calcite-type ZnCO₃, neutral O self-interstitial (Oᵢ), supercell of 40 atoms by r²SCAN -> max. displacement of host atoms 0.732 Å
ordered In₀.₅Ga₀.₅AlSe₃ [R3, #146], neutral H interstitial (Hᵢ), supercell of 30 atoms by GGA-PBEsol -> max. displacement of host atoms 0.416 Å
MnTi₂SnO₆ [R3, #146], neutral vacancy on the Ti sublattice (V_Ti) (3-fold site), supercell of 40 atoms by GGA-PBEsol -> max. displacement of host atoms 0.647 Å
Ti₅Si₃ [P6₃/mcm, #193], neutral Ti self-interstitial (Tiᵢ), supercell of 32 atoms by r²SCAN (remark: doubtful: the result may have an error that comes from the set-up or the analysis) -> max. displacement of host atoms 1.796 Å
In₃AlGa₂P₃As₃ [P31m, #157], neutral H interstitial (Hᵢ), supercell of 36 atoms by GGA-PBE -> max. displacement of host atoms 0.819 Å
NbW2MoS8 [P-6m2], neutral Nb interstitial, 36-atom cell by r2SCAN+D3(BJ) -> max. displacement of host atoms 1.414 Å
SrPd₂Ge₂ [I4/mmm, #139], neutral Sr self-interstitial (Srᵢ), supercell of 25 atoms by GGA-PBEsol -> max. displacement of host atoms 1.387 Å
fcc Cu, neutral H interstitial (Hᵢ), supercell of 27 atoms by GGA-PBEsol -> max. displacement of host atoms 0.038 Å
Ba₂Ta₂O₇ [Imma, #74], neutral Cu interstitial (Cuᵢ), supercell of 44 atoms by GGA-PBE -> max. displacement of host atoms 0.403 Å
ordered Hf₀.₆Zr₀.₄N [R-3m, #166], neutral H interstitial (Hᵢ), supercell of 30 atoms by r²SCAN -> max. displacement of host atoms 0.165 Å
MnSe₂ [Pa-3, #205], neutral H interstitial (Hᵢ), supercell of 24 atoms by GGA-PBEsol (remark: not the ground state) -> max. displacement of host atoms 0.069 Å
InGaNAs [P3m1, #156], neutral Cu interstitial (Cuᵢ), supercell of 36 atoms by r²SCAN -> max. displacement of host atoms 0.142 Å